First-principles data

## Zr4Cu (I4/mmm, no. 139)
MACE-MPA-0 (machine-learned potential) results
single-crystal elastic constant C44: 51.65 GPa
Poisson's ratio (Voigt–Reuss–Hill average): 0.347
polycrystalline longitudinal sound velocity: 4.553 km/s
S-wave velocity of the polycrystalline material: 2.204 km/s
Θ_D (elastic): 267.4 K

## Cd4S3Te (Cm, no. 8)
N12 results
computed E_g^dir: 0.573 eV

## Cs2Na2TiTe4 (C222)
r²SCAN results
V/N: 43.3 Å³ per atom

## Hf3S3Se2Te (P3m1, no. 156)
r²SCAN results
remark: doubtful: it includes the strain energy of another functional's geometry
formation energy per atom: -1.58 eV/atom

## In4NAs3 (P3m1, no. 156), P = 4.5 GPa
GGA-PBEsol results
computed E_gap: 0.00 eV

## InAl3P2Sb2 (Cmm2, no. 35)
GGA-PBEsol results
effective mass of electrons: 0.18 m_0

## Rh3Al5 (Fmm2)
BLYP results
remark: doubtful: it includes the strain energy of another functional's geometry
formation energy per atom: -0.69 eV/atom

## Sr2PtH4 (I4/mmm, no. 139), +1% equibiaxial strain in (001)
optB88-vdW results
E(ε) − E(0): 0.868 meV per atom
avg. in-plane stress (+ = tension): 0.942 GPa

## Y2ZnIn (Fm-3m, no. 225)
GGA-PBEsol results
remark: without LO-TO splitting
highest-frequency Γ mode without LO–TO splitting: 156 cm-1

## SnZn4Se5 (I-4m2, no. 119)
GGA-PBEsol results
remark: doubtful
direction-averaged optical dielectric constant: 8.618
n_∞ (orientational average): 2.936

## LaYPdGa (Amm2, no. 38)
optB88-vdW results
electronic DOS in a window of about ±0.2 eV centered on the Fermi energy: 0.865 states/eV per atom
Fermi velocity averaged over the Fermi surface: 2.756 10⁵ m/s

## C2H6Zn (P21/c, no. 14), P = 1.5 GPa
HSE06+D3 results
computed E_g^dir: 5.698 eV

## ScZrS (P4/nmm, no. 129)
GGA-PBEsol results
formation energy per atom: -1.27 eV/atom

## CdCN2 (C2/m)
RS-DDH results
computed E_gap: 4.12 eV

## PtHgS2 (P3m1, no. 156)
HSE results
remark: doubtful: it relaxed to a cell whose proportions differ from the given one's by over 8%
V/N: 25.6 Å³ per atom

## Au4Al3 (I4/mmm, no. 139)
PET-OMat-S (machine-learned potential) results
formation energy per atom: -0.38 eV/atom

## HfCu6Ga (P4/mmm, no. 123)
r²SCAN results
formation energy per atom: 0.00 eV/atom

## Y2AgAuS4 (Pm)
r²SCAN results
crystallographic density D_x: 5.394 g cm⁻³
mean nearest-neighbour distance: 2.530 Å
lattice parameter a: 6.619 Å
lattice parameter b: 4.050 Å
lattice constant c: 7.031 Å
interaxial angle β in the conventional cell: 93.85 degrees

## Ga2AlAsSb2 (I-4m2, no. 119), under uniaxial strain of -3% in the [110] direction, other dimensions fixed
HSE results
computed E_gap: 0.00 eV

## SrScRu2Ge2 (P4mm)
r²SCAN results
ρ_0λ along c: 30.68 10⁻¹⁶ Ω m²

## Mn2FeIn (F-43m, no. 216)
GGA-PBEsol results
remark: not the ground state
net spin moment: 1.75 Bohr magnetons per atom

## CsRbCa2Sb2 (P4mm)
DFT-LDA results
computed E_g^dir: 1.524 eV

## TaNbAl4 (F-43m, no. 216)
SCAN results
electronic DOS in a window of about ±0.2 eV centered on the Fermi energy: 0.635 states/eV per atom

## Pb6Bi3IBr2 (C2/m, no. 12)
GGA-PBEsol results
formation energy per atom: -0.30 eV/atom